Calculations on Cu12InGaSn2 (space group P-6m2) with LDA (remark: doubtful: it includes the strain energy of another functional's geometry) yield an energy of mixing from Cu6InSn and Cu6GaSn in the P-6m2 structure of 2.369 meV/atom.